compound, symmetry, system, method, remark, result
bare W(110) surface, -, "surface W atom (bonded to 10 W, and to Ti of the adsorbate; level with the adsorbate-free surface's top heavy atom) beside the adsorbed product of the step TiCl4 → TiCl3* + Cl*, adsorbate coverage of 0.88 per nm²", r²SCAN on r²SCAN+rVV10 geometries, the product may have lower forms, "Bader charge of W (ground state) -0.23 e; Bader charge of W (with the core hole, counting its charge) -0.84 e"
single interstitial W atom in a-GeS2, -, "total cell charge +4, mean over cells of the lowest-energy site", r2SCAN, a learned potential made the glass; the guest binds to a flaw of the glass in some cells, Bader charge of W 1.75 e; net spin moment 0.0 μB
tetragonal Ta4N3 (tantalum nitride), #139, "W_{Ta} center, rocksalt superstructure with ordered vacancies, minimum over the inequivalent sites", r2SCAN, -, Bader charge of W 0.88 e; magnetic moment of W 0 μB; relaxation volume -1.7 Å³; shortest W-N distance 2.13 Å
TaN, P-62m, interstitial W, r2SCAN, -, Bader charge of W -0.18 e; magnetic moment of W 0 μB; relaxation volume 22.4 Å³; shortest W-N distance 2.15 Å; shortest W-Ta distance 2.35 Å